Formula & System & Theory & Remark & Result \\
\hline
gaseous SnMe(NH2)2 & name: diamido(methyl)tin & ωB97X-D3(BJ) & - & Hirshfeld charge on the Sn atom 0.44 e; Hirshfeld charge on the methyl ligand -0.10 e; Hirshfeld charge on each amido ligand -0.17 e; Hirshfeld spin population on the Sn atom 0.58; Hirshfeld spin population on the methyl ligand 0.15; lowest Hirshfeld spin population on one amido ligand 0.12 \\
gaseous SnCl4(thf)⁺ & doublet, in loosely held pieces, cation of: tetrachloro(tetrahydrofuran)tin & ωB97X-D3(BJ) & - & Hirshfeld charge on the Sn atom 0.57 e; least positive Hirshfeld charge on one Cl atom -0.13 e; most positive Hirshfeld charge on one Cl atom -0.07 e; Hirshfeld spin population on the Sn atom 0.00; lowest Hirshfeld spin population on one Cl atom 0.00; highest Hirshfeld spin population on one Cl atom 0.01 \\
gaseous SnMe(OMe)⁺ & doublet, cation of: methoxo(methyl)tin & ωB97X-D3(BJ) & - & Hirshfeld charge on the Sn atom 0.88 e; Hirshfeld charge on the methyl ligand 0.17 e; Hirshfeld charge on the methoxo ligand -0.05 e; Hirshfeld spin population on the Sn atom 0.48; Hirshfeld spin population on the methyl ligand 0.37; Hirshfeld spin population on the methoxo ligand 0.15 \\
gaseous SnH2(OH)2 & name: dihydridodihydroxotin & ωB97X-D3(BJ) & - & Hirshfeld charge on the Sn atom 0.62 e; Hirshfeld charge on each lone H on the central Sn -0.07 e; Hirshfeld charge on each hydroxo ligand -0.24 e \\
gaseous SnH2I⁻ & singlet, anion of: dihydridoiodotin & ωB97X-D3(BJ) & - & Hirshfeld charge on the Sn atom -0.19 e; Hirshfeld charge on each H atom -0.18 e; Hirshfeld charge on the I atom -0.45 e \\
gaseous Sn(vinyl) & name: vinyltin & ωB97X-D3(BJ) & - & Hirshfeld charge on the Sn atom 0.19 e; Hirshfeld charge on the vinyl ligand -0.19 e; Hirshfeld spin population on the Sn atom 0.92; Hirshfeld spin population on the vinyl ligand 0.08 \\
gaseous SnClBr2⁺ & singlet, cation of: dibromochlorotin & ωB97X-D3(BJ) & - & Hirshfeld charge on the Sn atom 0.77 e; Hirshfeld charge on the Cl atom 0.01 e; Hirshfeld charge on each Br atom 0.11 e \\
gaseous SnMe3(iPr)⁺ & doublet, cation of: isopropyltrimethyltin & ωB97X-D3(BJ) & - & Hirshfeld charge on the Sn atom 0.65 e; Hirshfeld charge on each methyl ligand -0.01 e; Hirshfeld charge on the isopropyl ligand 0.38 e; Hirshfeld spin population on the Sn atom 0.17; Hirshfeld spin population on each methyl ligand 0.03; Hirshfeld spin population on the isopropyl ligand 0.74 \\
gaseous SnH(OH)2 & name: hydridodihydroxotin & ωB97X-D3(BJ) & - & Hirshfeld charge on the Sn atom 0.52 e; Hirshfeld charge on the lone H on the central Sn -0.06 e; least positive Hirshfeld charge on one hydroxo ligand -0.24 e; most positive Hirshfeld charge on one hydroxo ligand -0.22 e; Hirshfeld spin population on the Sn atom 0.64; Hirshfeld spin population on the lone H on the central Sn 0.16 \\
gaseous SnMe3(OCH2CF3) & name: trimethyl(2,2,2-trifluoroethoxo)tin & ωB97X-D3(BJ) & - & Hirshfeld charge on the Sn atom 0.58 e; Hirshfeld charge on each methyl ligand -0.10 e; Hirshfeld charge on the 2,2,2-trifluoroethoxo ligand -0.29 e \\
gaseous Sn(tBu)(NMe2)3 & name: (tert-butyl)tris(dimethylamido)tin & ωB97X-D3(BJ) & - & Hirshfeld charge on the Sn atom 0.60 e; Hirshfeld charge on the tert-butyl ligand -0.04 e; Hirshfeld charge on each dimethylamido ligand -0.18 e \\
gaseous SnCl3(NSi2H6)⁺ & doublet, cation of: trichloro(disilylamido)tin & ωB97X-D3(BJ) & the ion is at best metastable & Hirshfeld charge on the Sn atom 0.66 e; Hirshfeld charge on each Cl atom -0.06 e; Hirshfeld charge on the disilylamido ligand 0.52 e; Hirshfeld spin population on the Sn atom 0.03; Hirshfeld spin population on each Cl atom 0.01; Hirshfeld spin population on the disilylamido ligand 0.96 \\
gaseous SnCl2(NMe3)⁺ & doublet, cation of: dichloro(trimethylamine)tin & ωB97X-D3(BJ) & - & Hirshfeld charge on the Sn atom 0.63 e; Hirshfeld charge on each Cl atom -0.08 e; Hirshfeld charge on the trimethylamine ligand 0.54 e; Hirshfeld spin population on the Sn atom 0.58; Hirshfeld spin population on each Cl atom 0.15; Hirshfeld spin population on the trimethylamine ligand 0.12 \\
gaseous SnMe2(NH2)2⁻ & doublet, anion of: diamidodimethyltin & ωB97X-D3(BJ) & the ion is at best metastable & Hirshfeld charge on the Sn atom 0.22 e; Hirshfeld charge on each methyl ligand -0.25 e; Hirshfeld charge on each amido ligand -0.36 e; Hirshfeld spin population on the Sn atom 0.49; Hirshfeld spin population on each methyl ligand 0.03; Hirshfeld spin population on each amido ligand 0.23 \\
gaseous SnMe3(iPr) & name: isopropyltrimethyltin & ωB97X-D3(BJ) & - & Hirshfeld charge on the Sn atom 0.50 e; Hirshfeld charge on each methyl ligand -0.13 e; Hirshfeld charge on the isopropyl ligand -0.11 e \\
gaseous SnI2⁺ & doublet, rearranged, cation of: tin diiodide & ωB97X-D3(BJ) & - & Hirshfeld charge on the Sn atom 0.65 e; Hirshfeld charge on each I atom 0.18 e; Hirshfeld spin population on the Sn atom 0.00; Hirshfeld spin population on each I atom 0.50 \\